Relaxed structures from a DFT study of interstitial Si in Ga3AlAs4 (P-43m)

They can include metastable forms and reference structures, such as a clean host or a free molecule. Learned potentials proposed many of the starting structures, and made any amorphous part.

A periodic cell (Al12As48Ga36Si), relaxed in r2SCAN:
97
Lattice="5.6712 11.3425 5.6712 5.6712 5.6712 -11.3425 -5.6712 11.3425 -5.6712" pbc="T T T"
As 1.421 18.44 -15.59
Ga -0.003 14.204 -14.181
As 1.431 15.601 -12.749
As 4.242 18.429 -12.719
Ga 2.805 14.079 -11.398
Al -0.009 17.011 -11.358
Ga 2.849 19.972 -11.42
Al 5.66 5.686 -11.341
Al 5.643 17.003 -11.276
As 1.265 18.696 -10.069
As 4.358 15.308 -9.998
As 4.254 21.359 -9.962
As 4.235 9.897 -9.942
As 1.412 12.717 -9.927
As -1.407 15.609 -9.921
As 7.064 18.461 -9.901
Ga 5.782 20.073 -8.554
Ga 5.667 8.515 -8.509
Ga 2.847 11.313 -8.497
Ga 5.834 14.003 -8.543
Ga -0.043 14.107 -8.541
Ga 2.854 17.99 -8.492
Ga 2.831 22.741 -8.51
Ga -2.867 11.407 -8.439
Si 3.549 15.942 -7.859
As 7.093 9.99 -7.151
As 4.236 7.088 -7.109
As 1.401 9.9 -7.109
As 4.26 12.74 -7.086
As 7.104 15.572 -7.143
As 9.915 18.447 -7.085
As 1.376 21.371 -7.083
As 7.185 21.371 -7.083
As 4.257 24.13 -7.085
As -1.431 12.767 -7.042
As 1.389 15.357 -7.022
As 4.371 18.988 -6.928
Al 5.298 16.842 -6.053
Ga 2.831 2.861 -5.673
Al 0 5.681 -5.678
Ga 2.832 8.513 -5.68
Al -0.017 11.302 -5.674
Al 5.678 11.351 -5.671
Ga 8.508 14.213 -5.671
Al 0.083 17.017 -5.71
Al 5.658 22.688 -5.682
Ga -2.821 14.202 -5.643
Ga 8.441 19.801 -5.647
Ga 2.8 14.021 -5.526
Ga 2.77 20.104 -5.526
As 6.933 18.309 -4.406
As 1.424 7.097 -4.252
As 4.198 9.988 -4.259
As 7.079 12.792 -4.262
As -1.334 15.593 -4.271
As 1.439 18.468 -4.264
As -1.427 9.914 -4.248
As 1.36 12.645 -4.166
As 4.203 15.579 -4.249
As 9.918 15.626 -4.246
As 4.263 21.386 -4.14
Ga -2.779 5.72 -2.873
Ga -2.745 16.998 -2.867
Ga 8.438 17.069 -2.902
Ga 5.693 19.802 -2.895
Ga -0.003 19.875 -2.851
Ga 2.839 5.679 -2.831
Ga 0.026 8.532 -2.829
Ga 5.592 8.638 -2.817
Ga 2.815 11.329 -2.761
Ga -2.829 11.35 -2.831
Ga 0.005 14.155 -2.81
Ga 5.666 14.215 -2.836
Ga 2.836 17.024 -2.829
As 1.427 4.239 -1.425
As -1.369 7.08 -1.447
As 4.295 7.088 -1.435
As 1.413 9.918 -1.351
As 4.237 12.799 -1.417
As 1.394 15.621 -1.416
As 7.093 15.624 -1.425
As 4.257 18.444 -1.422
As -1.419 18.474 -1.434
As 1.401 21.281 -1.409
Al -0.001 5.627 -0.019
Ga 2.868 8.486 0.001
Al 5.639 11.409 0.01
Ga 2.809 14.197 -0.007
Al 0.001 17.077 -0.029
Ga 2.831 19.857 -0.008
As 1.518 6.968 1.351
As 4.253 9.947 1.399
As 7.084 12.787 1.422
As 4.253 15.601 1.395
As 1.418 18.454 1.413
Ga 2.842 11.353 2.832
Ga 5.659 14.188 2.831

A periodic cell (Al12As48Ga36Si, charge -2), relaxed in r2SCAN:
97
Lattice="5.6712 11.3425 5.6712 5.6712 5.6712 -11.3425 -5.6712 11.3425 -5.6712" pbc="T T T"
As 1.43 15.538 -12.774
Ga 2.857 14.154 -11.369
Ga 2.821 19.863 -11.366
Al 0.026 16.866 -11.282
Al 5.663 22.693 -11.346
Ga 3.531 8.046 -10.656
As 4.051 10.397 -10.086
As 1.262 12.892 -9.999
As 1.385 18.436 -9.96
As -1.489 15.594 -9.866
As 4.244 15.605 -9.939
As 7.054 18.451 -9.91
As 4.245 21.27 -9.932
Si 5.231 7.475 -8.981
Ga 0.008 8.5 -8.504
Ga 2.62 11.561 -8.538
Ga -0.088 14.212 -8.48
Ga 5.655 14.194 -8.505
Ga 2.831 17.039 -8.528
Ga 8.489 17.036 -8.504
Ga 2.809 22.699 -8.53
Ga 5.655 25.478 -8.531
Ga 5.719 19.956 -8.446
Ga 8.427 22.614 -8.419
Ga 5.254 9.599 -8.11
As 4.151 6.64 -7.055
As 1.409 9.965 -7.133
As -1.441 12.751 -7.057
As 4.215 12.798 -7.086
As 1.398 15.617 -7.112
As 7.088 15.598 -7.087
As 4.268 18.446 -7.113
As 1.413 21.261 -7.097
As 4.235 24.081 -7.094
As 7.271 10.207 -6.977
As 7.205 21.136 -6.933
Ga 3.567 9.008 -6.411
Al 5.707 22.637 -5.756
Al 0.008 11.336 -5.679
Ga -2.895 14.174 -5.655
Ga 2.83 14.226 -5.674
Ga 8.512 14.154 -5.69
Al -0.025 17.012 -5.707
Al 5.685 17.039 -5.681
Ga 2.846 19.845 -5.682
Al 0.024 5.706 -5.55
Al 5.677 11.431 -5.613
Ga 2.831 25.479 -5.645
As 1.557 7.2 -4.409
As -4.134 12.464 -4.356
As -1.37 9.889 -4.283
As 1.418 12.77 -4.271
As -1.431 15.593 -4.275
As 4.251 15.628 -4.253
As 9.904 15.552 -4.275
As 1.412 18.406 -4.295
As 4.277 21.265 -4.279
As 4.281 9.956 -4.245
As 7.065 12.841 -4.212
As 7.101 18.376 -4.197
Ga 0.069 8.432 -2.957
Ga 2.72 5.734 -2.884
Ga 0 14.182 -2.851
Ga -2.752 17.117 -2.883
Ga 0.032 19.855 -2.901
Ga 5.647 8.504 -2.84
Ga -2.75 11.229 -2.8
Ga 2.799 11.309 -2.845
Ga 5.587 14.161 -2.796
Ga 8.306 16.754 -2.804
Ga 2.831 17.024 -2.826
Ga 2.858 22.661 -2.841
As -1.416 7.14 -1.522
As 1.476 21.175 -1.48
As 1.387 4.268 -1.401
As 4.216 7.083 -1.433
As 1.368 9.913 -1.446
As 4.195 12.72 -1.412
As -1.418 12.766 -1.427
As 1.409 15.596 -1.413
As 4.287 18.391 -1.404
As -1.356 18.48 -1.449
As 6.944 15.476 -1.298
Al 0.007 5.81 -0.088
Al 0.025 22.538 -0.104
Ga 2.84 8.555 -0.028
Al 0 11.35 -0.003
Al 5.672 11.347 -0.012
Ga 2.829 14.174 0.024
Ga 2.865 19.801 -0.005
As 1.433 7.145 1.394
As 4.252 9.953 1.406
As 7.082 12.734 1.44
As 4.221 15.604 1.449
As 1.433 18.4 1.42
Ga 5.654 14.18 2.843
As 4.301 12.709 4.25

A periodic cell (Al12As48Ga36Si, charge -1, atomic moments summing to 0.4 μB), relaxed in r2SCAN:
97
Lattice="5.6712 11.3425 5.6712 5.6712 5.6712 -11.3425 -5.6712 11.3425 -5.6712" pbc="T T T"
Ga 0.015 14.201 -14.176
Ga 3.036 16.74 -13.944
As 4.269 12.739 -12.72
As 1.41 15.535 -12.655
As 4.269 18.44 -12.709
Ga 2.871 8.537 -11.316
Al 5.666 11.31 -11.311
Ga 2.854 14.137 -11.284
Al 0.012 17.04 -11.328
Al 5.68 17.016 -11.325
Ga 2.836 19.866 -11.313
Si 6.451 7.878 -10.352
As -1.384 15.602 -9.951
As 1.376 12.773 -9.925
As 7.086 12.758 -9.914
As 4.265 15.602 -9.906
As 1.42 18.448 -9.901
As 4.266 21.292 -9.916
As 4.174 10.021 -9.845
Ga 2.851 5.704 -8.495
Ga 0.005 8.523 -8.503
Ga -2.836 11.355 -8.492
Ga 2.755 11.413 -8.486
Ga 8.5 11.354 -8.484
Ga -0.015 14.175 -8.522
Ga 5.679 14.182 -8.484
Ga 2.84 17.018 -8.489
Ga 5.684 19.868 -8.502
Ga 2.84 22.709 -8.504
Ga 5.592 8.625 -8.351
As 1.372 9.984 -7.074
As -1.427 12.808 -7.081
As 4.239 12.776 -7.072
As 1.405 15.593 -7.1
As 7.103 15.619 -7.088
As 4.266 18.446 -7.086
As 1.419 21.294 -7.084
As 7.104 21.276 -7.082
As 4.263 24.117 -7.094
As 4.23 7.117 -7.028
As 7.093 9.99 -7.004
Ga -2.902 14.337 -5.78
Ga 2.842 2.846 -5.673
Al -0.004 5.689 -5.685
Ga -2.81 8.535 -5.652
Ga 2.804 8.572 -5.68
Ga 2.825 14.195 -5.663
Ga 8.537 14.217 -5.66
Al -0.015 17.001 -5.692
Al 5.684 17.028 -5.666
Ga 2.839 19.863 -5.672
Al 5.669 22.686 -5.681
Al -0.064 11.347 -5.617
Al 5.669 11.4 -5.627
As -3.398 11.803 -4.679
As 1.466 7.085 -4.313
As -1.446 15.613 -4.26
As 4.255 15.611 -4.254
As 1.416 18.407 -4.301
As 7.099 18.45 -4.252
As 4.254 21.283 -4.253
As -1.24 9.748 -4.165
As 4.249 9.955 -4.247
As 1.404 12.767 -4.247
As 7.101 12.81 -4.236
As 9.956 15.647 -4.244
Ga 2.89 5.728 -2.945
Ga 0.018 19.825 -2.885
Ga 0.006 2.874 -2.844
Ga -2.827 5.689 -2.828
Ga 0.126 8.371 -2.777
Ga 5.669 8.535 -2.823
Ga 2.825 11.353 -2.818
Ga -0.033 14.179 -2.85
Ga 5.677 14.21 -2.819
Ga 2.829 17.025 -2.845
As 1.426 4.415 -1.56
As 1.398 21.226 -1.468
As 4.257 7.098 -1.431
As 1.431 9.917 -1.39
As 4.251 12.781 -1.412
As 1.393 15.611 -1.434
As 7.098 15.621 -1.41
As 4.247 18.441 -1.429
As -1.41 18.452 -1.42
Ga 2.849 8.504 0.015
Al 5.669 11.362 0.008
Ga 2.821 14.206 -0.01
Al 0.005 17.04 0.001
As 4.257 9.931 1.413
As 1.407 12.779 1.401
As 7.091 12.778 1.418
As 4.247 15.619 1.402
As 1.426 18.451 1.423
Ga 2.829 11.376 2.809
As 4.243 12.772 4.225
Al 5.689 11.362 5.631

A periodic cell (Al12As48Ga36Si, charge +1, atomic moments summing to 0.6 μB), relaxed in r2SCAN:
97
Lattice="5.6712 11.3425 5.6712 5.6712 5.6712 -11.3425 -5.6712 11.3425 -5.6712" pbc="T T T"
As 1.424 18.452 -15.554
Ga 2.825 16.999 -14.153
As 4.218 12.737 -12.732
As 1.395 15.585 -12.742
As 4.23 18.425 -12.746
As 4.236 24.106 -12.745
Al 5.648 11.297 -11.355
Al -0.051 11.36 -11.262
Ga 2.809 14.171 -11.318
Al 0.005 16.983 -11.291
Al 5.629 16.99 -11.346
Ga 2.838 19.822 -11.295
Al 5.646 22.682 -11.338
Al 5.512 5.798 -11.239
Si 3.734 7.56 -9.957
As 7.041 12.719 -9.914
As 1.4 12.759 -9.883
As -1.43 15.571 -9.902
As 4.229 15.586 -9.905
As 1.409 18.414 -9.888
As 7.037 18.416 -9.947
As 4.23 21.271 -9.921
As 7.052 24.124 -9.941
As 4.253 9.956 -9.784
Ga 8.502 11.349 -8.494
Ga -0.019 14.174 -8.459
Ga 5.64 14.162 -8.495
Ga 2.825 16.996 -8.469
Ga 5.598 19.811 -8.54
Ga 2.813 22.665 -8.485
Ga 5.655 25.502 -8.484
Ga 5.794 8.535 -8.353
Ga -0.059 8.552 -8.416
Ga -2.888 11.324 -8.436
Ga 2.775 11.369 -8.411
As 6.936 21.383 -7.201
As -1.435 12.744 -7.056
As 7.086 15.579 -7.092
As 1.404 21.246 -7.07
As 4.245 24.079 -7.076
As 4.241 7.067 -7.026
As 1.389 9.927 -7.014
As 7.141 9.982 -6.977
As 4.24 12.769 -7.04
As 1.403 15.595 -7.047
As 4.244 18.423 -7.047
Ga 8.456 19.886 -6.214
Ga 8.473 14.15 -5.652
Al 5.683 16.992 -5.673
Al -0.054 5.697 -5.638
Ga 2.816 8.495 -5.619
Al 5.64 11.349 -5.615
Al -0.028 11.351 -5.615
Ga -2.835 14.178 -5.65
Ga 2.827 14.192 -5.626
Al -0.017 17.016 -5.643
Ga 2.813 19.839 -5.633
Ga 2.851 25.469 -5.638
As 1.39 7.072 -4.225
As -1.443 9.913 -4.228
As 4.233 9.916 -4.219
As 1.405 12.763 -4.22
As 7.061 12.756 -4.214
As -1.432 15.599 -4.234
As 4.26 15.614 -4.219
As 9.869 15.56 -4.209
As 1.39 18.436 -4.219
As 4.212 21.267 -4.205
As 7.02 18.396 -4.103
Ga 2.813 5.643 -2.827
Ga -0.031 8.487 -2.811
Ga 5.653 8.49 -2.812
Ga 2.799 11.323 -2.807
Ga -0.022 14.174 -2.815
Ga 5.631 14.151 -2.801
Ga 2.813 17.019 -2.816
Ga -0.009 19.868 -2.789
Ga 8.441 16.852 -2.672
As 1.393 4.215 -1.416
As 4.236 7.049 -1.42
As 1.384 9.898 -1.398
As 4.216 12.738 -1.392
As 1.391 15.598 -1.407
As 4.199 18.449 -1.381
As 6.998 15.511 -1.288
As 1.314 21.337 -1.328
Ga 2.797 8.438 -0.018
Al 5.643 11.311 -0.001
Ga 2.796 14.171 0
Ga 2.776 19.894 0.007
As 4.239 9.841 1.371
As 7.105 12.703 1.396
As 4.21 15.604 1.41
Ga 2.78 11.245 2.707
Ga 5.72 14.194 2.718
Ga 2.816 17.064 2.793
As 4.291 12.676 3.973

A periodic cell (Al12As48Ga36Si, charge +3, atomic moments summing to 0.5 μB), relaxed in r2SCAN:
97
Lattice="5.6712 11.3425 5.6712 5.6712 5.6712 -11.3425 -5.6712 11.3425 -5.6712" pbc="T T T"
Ga 0.091 14.092 -14.091
As 4.249 12.766 -12.753
As 4.237 18.423 -12.761
As 1.418 15.605 -12.733
Ga 2.827 8.636 -11.307
Al -0.007 11.353 -11.316
Ga -2.819 14.182 -11.334
Ga 2.833 14.168 -11.33
Al -0.001 17.005 -11.311
Ga 2.825 19.831 -11.34
Al 5.661 22.651 -11.333
As 4.27 9.961 -9.893
As 1.409 12.767 -9.913
As -1.423 15.595 -9.913
As 4.227 15.62 -9.929
As 1.407 18.433 -9.921
As 7.065 18.454 -9.937
As 4.236 21.258 -9.925
Ga 5.553 14.076 -8.603
Ga 5.649 8.5 -8.501
Ga 8.487 11.305 -8.521
Ga -2.835 11.39 -8.499
Ga 2.808 11.357 -8.49
Ga 0 14.19 -8.497
Ga 2.798 17.012 -8.499
Ga 5.647 19.849 -8.504
Ga 2.827 22.654 -8.497
Ga 2.829 5.706 -8.368
Ga -0.114 8.603 -8.394
As 1.421 9.932 -7.058
As 7.083 9.904 -7.092
As 4.229 12.748 -7.058
As -1.405 12.759 -7.083
As 1.399 15.607 -7.07
As 7.024 15.564 -7.112
As 4.209 18.454 -7.098
As 1.396 21.264 -7.086
As 7.062 21.283 -7.103
As 4.234 24.084 -7.087
As 4.271 7.114 -7.041
Al -0.006 5.683 -5.654
Si -5.587 11.34 -5.663
Al 5.663 11.318 -5.678
Al -0.001 11.351 -5.652
Ga 8.496 14.038 -5.702
Ga -2.824 14.176 -5.702
Ga 2.798 14.176 -5.667
Al -0.022 17.016 -5.654
Al 5.519 17.015 -5.664
Al 8.414 17.006 -5.668
Ga 2.792 19.854 -5.661
Ga -2.837 8.508 -5.613
Ga 2.825 8.517 -5.629
As -4.26 12.733 -4.267
As -1.43 15.575 -4.252
As 9.982 15.614 -4.266
As 4.212 21.278 -4.254
As 1.411 7.083 -4.241
As -1.403 9.92 -4.244
As 4.254 9.931 -4.241
As 7.069 12.737 -4.231
As 1.408 12.758 -4.24
As 4.213 15.575 -4.227
As 1.4 18.437 -4.231
As 7.029 18.461 -4.218
Ga 0.089 2.915 -2.909
Ga -2.822 5.675 -2.824
Ga 2.848 5.683 -2.833
Ga 0.007 8.501 -2.821
Ga 5.662 8.501 -2.835
Ga -2.82 11.297 -2.821
Ga 2.828 11.342 -2.835
Ga -0.014 14.163 -2.83
Ga 5.652 14.169 -2.832
Ga 2.799 17.008 -2.821
Ga -0.03 19.85 -2.829
As 1.427 4.272 -1.404
As 4.255 7.088 -1.411
As 1.413 9.93 -1.415
As 4.24 12.757 -1.417
As 1.396 15.586 -1.414
As 7.066 15.573 -1.401
As -1.407 18.384 -1.443
As 4.209 18.421 -1.392
As 1.406 21.286 -1.392
Al -0.004 5.684 -0.009
Ga 2.82 8.497 -0.027
Al -0.011 11.333 -0.011
Al 5.665 11.351 -0.022
Ga 2.83 14.18 -0.02
As 1.426 7.076 1.408
As 4.27 9.901 1.381
As 7.089 12.752 1.396
As 4.233 15.594 1.411
As 1.413 18.399 1.413
Ga 2.82 11.306 2.704
As 4.309 12.738 4.279

A periodic cell (Al6As24Ga18Si, charge +2), relaxed in r2SCAN with forces of up to 0.11 eV/Å left:
49
Lattice="-5.6712 -5.6712 5.6712 -5.6712 5.6712 5.6712 -5.6712 0 -11.3425" pbc="T T T"
As -9.89 -1.433 -7.109
As -7.062 1.402 -7.121
Ga -8.483 2.848 -5.794
Ga -8.496 -2.84 -5.689
Al -5.707 0.071 -5.611
As -9.921 -4.229 -4.276
As -7.043 -1.465 -4.277
As -12.749 -1.429 -4.257
As -9.928 1.379 -4.288
Ga -11.334 -2.833 -2.852
Ga -8.482 -0.128 -2.839
Ga -2.783 -0.012 -2.805
Ga -11.447 2.838 -2.846
Si -8.493 2.834 -2.846
As -9.914 -1.471 -1.399
As -4.206 -1.427 -1.417
As -12.775 1.386 -1.417
As -7.035 1.382 -1.394
As -9.923 4.294 -1.393
Al -11.249 0.066 -0.059
Ga -8.46 -2.841 0.014
Al -16.987 0.007 -0.009
Al -5.583 -0.076 0.061
Ga -8.467 2.847 0.119
As -9.853 -4.287 1.416
As -12.695 -1.389 1.393
As -7.066 -1.43 1.433
As -1.412 -1.394 1.376
As -4.228 1.41 1.417
As -7.026 4.277 1.445
As -9.893 1.406 1.451
Ga -5.642 -2.854 2.83
Ga -8.458 -0.015 2.849
Ga -2.826 -0.017 2.817
Ga -14.141 0.133 2.831
Ga -11.295 2.843 2.848
Ga -5.641 2.811 2.833
Ga -11.182 -2.838 2.85
As -7.056 1.412 4.25
As -7.051 -4.251 4.257
As -9.87 -1.397 4.291
As -12.7 1.443 4.275
Al -5.706 -0.083 5.6
Ga -8.476 -2.861 5.671
Al -11.306 0.005 5.679
Ga -8.479 2.811 5.666
As -9.899 1.419 7.081
Ga -8.498 -0.011 8.474
As -9.927 -1.395 9.896

A periodic cell (Al12As48Ga36Si), relaxed in r2SCAN:
97
Lattice="5.6712 11.3425 5.6712 5.6712 5.6712 -11.3425 -5.6712 11.3425 -5.6712" pbc="T T T"
Al 0.007 17.012 -17
As 1.405 18.428 -15.576
Ga -0.002 14.206 -14.167
Ga 2.844 17.022 -14.164
As 1.422 15.606 -12.745
Al 5.67 11.323 -11.337
Al -0.024 11.413 -11.287
Ga 2.819 14.136 -11.347
Al 5.657 16.928 -11.332
Al 0.007 17.021 -11.326
Ga 3.02 19.761 -11.149
As 4.062 21.754 -10.082
As 4.245 9.912 -9.92
As 7.084 12.727 -9.915
As 1.4 12.778 -9.88
As 4.212 15.524 -9.908
As -1.42 15.611 -9.907
As 1.418 18.397 -9.867
Si 4.995 18.621 -9.222
Ga 5.609 20.697 -8.584
Ga 2.836 5.682 -8.502
Ga 5.7 8.53 -8.466
Ga 2.829 11.327 -8.494
Ga 8.475 11.302 -8.464
Ga -0.065 14.138 -8.478
Ga 5.654 14.127 -8.504
Ga 2.699 16.831 -8.451
Ga 2.691 22.873 -8.448
As 4.264 7.088 -7.086
As 1.411 9.912 -7.083
As -1.455 12.716 -7.08
As 4.253 12.726 -7.065
As 7.087 15.543 -7.084
As 1.42 21.273 -7.101
As 4.241 24.156 -7.059
As 7.15 9.859 -6.994
As 1.312 15.484 -7.012
As 4.177 18.163 -7.014
As 7.19 21.468 -6.997
Ga -2.82 8.542 -5.686
Ga 2.838 8.493 -5.666
Al -0.003 11.328 -5.668
Al 5.681 11.297 -5.665
Ga -2.846 14.155 -5.657
Ga 8.513 14.155 -5.661
Ga 2.865 19.824 -5.719
Ga 8.499 19.818 -5.673
Ga 2.821 2.875 -5.647
Ga 2.833 14.129 -5.639
Al 5.694 16.907 -5.613
Al -0.028 16.99 -5.64
As 1.413 7.071 -4.267
As 6.979 12.841 -4.26
As 9.917 15.602 -4.254
As 1.436 18.417 -4.284
As 7.064 18.422 -4.261
As 4.245 21.26 -4.278
As -1.416 9.933 -4.247
As 4.243 9.917 -4.238
As 1.413 12.728 -4.24
As -1.442 15.584 -4.229
As 4.205 15.585 -4.213
Ga -2.772 5.772 -2.857
Ga 0.028 8.504 -2.861
Ga 0.03 19.858 -2.903
Ga 2.812 22.666 -2.85
Ga -0.004 2.831 -2.829
Ga 2.829 5.673 -2.822
Ga 5.658 8.491 -2.828
Ga 2.83 11.324 -2.807
Ga -0.004 14.159 -2.839
Ga 5.601 14.21 -2.797
Ga 2.81 17.01 -2.815
Ga 5.66 19.848 -2.841
As -1.421 18.498 -1.507
As 1.417 4.244 -1.412
As -1.369 7.116 -1.415
As 4.253 7.074 -1.398
As 1.417 9.88 -1.432
As -1.372 12.734 -1.411
As 4.231 12.763 -1.387
As 1.383 15.6 -1.393
As 7.072 15.612 -1.42
As 4.246 18.434 -1.421
As 1.398 21.267 -1.435
Al 0.025 17.18 -0.101
Ga 2.827 8.478 0.01
Al 5.672 11.347 -0.005
Ga 2.813 14.187 0.038
Al 5.661 17.014 -0.005
As 4.291 9.903 1.38
As 1.573 12.519 1.366
As 7.078 12.767 1.411
As 4.248 15.61 1.429
As 1.43 18.493 1.407
Ga 2.924 11.225 2.892
As 4.263 12.748 4.262

A periodic cell (Al12As48Ga36Si), relaxed in r2SCAN:
97
Lattice="5.6712 11.3425 5.6712 5.6712 5.6712 -11.3425 -5.6712 11.3425 -5.6712" pbc="T T T"
Al 0.036 17.067 -16.953
Ga 0.006 14.193 -14.169
As 1.421 15.628 -12.768
As 4.245 18.451 -12.764
As 4.256 12.74 -12.719
As 4.214 24.079 -12.745
Ga 2.838 14.217 -11.352
Al 0.052 17.096 -11.379
Ga 2.851 19.904 -11.361
Ga 2.854 8.493 -11.344
Ga -2.791 14.182 -11.276
As 1.548 12.544 -10.061
As -1.471 15.851 -9.964
As 4.321 9.873 -9.935
As 4.266 15.611 -9.932
As 1.434 18.508 -9.942
As 4.26 21.299 -9.919
As 7.078 24.102 -9.918
Ga 5.755 8.448 -8.563
Ga 2.937 17.145 -8.577
Ga 2.851 5.672 -8.489
Ga 2.929 11.243 -8.504
Ga 8.491 11.331 -8.51
Ga -0.019 13.266 -8.46
Ga 5.683 14.181 -8.51
Ga 8.505 17.036 -8.498
Ga 5.706 19.864 -8.545
Ga 2.839 22.713 -8.498
Si -0.606 15.336 -7.782
As 4.289 7.113 -7.122
As 1.445 9.895 -7.102
As 7.068 9.936 -7.109
As 4.255 12.763 -7.106
As 7.092 15.605 -7.09
As 4.316 18.481 -7.096
As 7.126 21.239 -7.136
As 1.424 21.293 -7.089
As 4.275 24.116 -7.065
As -1.589 12.255 -6.962
As 1.589 15.893 -7.016
Ga -2.491 14.363 -6.001
Al -0.002 5.678 -5.676
Ga -2.841 8.497 -5.658
Ga 2.874 8.507 -5.691
Al 5.679 11.358 -5.677
Ga 2.819 14.181 -5.701
Ga 8.514 14.195 -5.659
Al 5.677 17.012 -5.673
Ga 2.827 19.834 -5.692
Al 5.667 22.588 -5.744
Al 0.036 11.167 -5.564
Al -0.003 17.116 -5.631
As -4.124 12.871 -4.38
As 1.332 7.203 -4.306
As 4.254 9.955 -4.269
As 1.39 12.767 -4.285
As 7.085 12.783 -4.252
As 4.241 15.607 -4.262
As 7.098 18.422 -4.254
As 4.251 21.224 -4.282
As -1.461 9.882 -4.165
As -1.369 15.638 -4.232
As 9.936 15.616 -4.245
As 1.4 18.505 -4.213
Ga 2.712 5.846 -2.878
Ga -2.873 11.407 -2.872
Ga 2.833 11.367 -2.855
Ga 2.681 22.47 -2.889
Ga 0.001 2.839 -2.83
Ga -2.818 5.685 -2.842
Ga -0.042 8.511 -2.776
Ga 5.666 8.549 -2.832
Ga 0.004 14.186 -2.823
Ga 5.679 14.2 -2.823
Ga 2.819 17.034 -2.849
Ga -0.07 19.835 -2.799
Ga 5.673 19.827 -2.838
As 1.42 4.303 -1.475
As 4.23 7.156 -1.42
As 1.409 9.957 -1.432
As 4.255 12.774 -1.423
As 1.425 15.611 -1.42
As 7.117 15.6 -1.383
As 4.248 18.429 -1.419
As 1.308 21.2 -1.363
Al 0.028 5.659 0.015
Ga 2.832 8.566 0.004
Al -0.006 11.355 -0.022
Al 5.67 11.356 -0.002
Ga 2.842 14.19 -0.003
Al 0.002 17.019 -0.001
As 1.43 7.11 1.407
As 4.251 9.958 1.433
As 7.094 12.75 1.435
As 1.42 12.759 1.39
As 4.263 15.605 1.412
As 4.274 12.757 4.262

A periodic cell (Al6As24Ga18Si), relaxed in r2SCAN with forces of up to 0.17 eV/Å left:
49
Lattice="-5.6712 -5.6712 5.6712 -5.6712 5.6712 5.6712 -5.6712 0 -11.3425" pbc="T T T"
As -7.106 -1.389 -9.879
Ga -8.508 0.073 -8.484
As -7.077 1.428 -7.036
Ga -8.453 -2.583 -5.728
Al -11.376 0.044 -5.61
Al -5.685 0.015 -5.596
Ga -8.513 2.826 -5.627
As -9.912 1.413 -4.209
As -4.288 1.426 -4.178
As -7.088 -1.375 -4.129
Si -9.905 -4.279 -3.784
Ga -11.224 2.95 -2.858
Ga -11.386 -2.744 -2.772
Ga -14.163 -0.007 -2.807
Ga -2.879 -0.012 -2.788
Ga -5.733 2.842 -2.79
Ga -5.678 -2.855 -2.743
Ga -8.553 0.015 -2.726
As -12.591 1.496 -1.475
As -4.273 -1.421 -1.35
As -9.961 -1.39 -1.303
As -7.117 1.42 -1.34
As -7.038 -4.232 -1.247
As -9.915 4.22 -1.25
As -14.858 0.784 -0.166
Al -0.136 -0.017 -0.066
Al -5.711 -0.025 0.043
Ga -8.534 -2.831 0.087
Al -11.385 0.032 0.095
Ga -8.532 2.778 0.126
As -4.279 1.399 1.415
As -12.823 -1.384 1.509
As -7.119 -1.406 1.495
As -9.95 1.39 1.533
As -7.118 4.235 1.49
Ga -5.741 2.728 2.83
Ga -5.677 -2.82 2.898
Ga -8.555 -0.039 2.935
Ga -14.15 -0.016 3.11
As -4.311 4.103 4.218
As -7.163 -4.211 4.257
As -9.994 -1.429 4.325
As -4.297 -1.294 4.25
As -7.147 1.403 4.32
Ga -8.559 -2.826 5.701
Ga -8.529 2.837 5.739
Al -11.335 -0.005 5.798
As -7.113 -1.415 7.099
As -9.921 1.431 7.182
